formula; symmetry; case; functional; electron band mass [m₀]
MgZnHgTe3; Imm2, #44; under biaxial strain of +2% in the (001) plane; r2SCAN meta-GGA; 0.10
ordered Hf0.75Zr0.25O2; P-43m, #215; -; DFT (PBE); 1.04